- rhombohedral BiI3, non-spin-polarized: r²SCAN+rVV10 formation energy -0.51 eV/atom [expt.: BiI3 (R-3): formation enthalpy -150 kJ/mol (298 K)]
- C15 HfW2 (Fd-3m): PBE formation energy -0.17 eV/atom
- Li6IrPt2 (R-3m): r²SCAN formation energy -0.40 eV/atom
- WOsB2 (Pmc21): r²SCAN formation energy -0.07 eV/atom
- Rh2SbTe2 (P63/mmc): r²SCAN+rVV10 formation energy -0.46 eV/atom
- Na2WTcO6 (R3): r²SCAN formation energy -2.06 eV/atom
- MnNiAs (Pnma): r²SCAN formation energy -0.40 eV/atom
- Na3Lu4AuO8 (R-3m): r²SCAN formation energy -2.90 eV/atom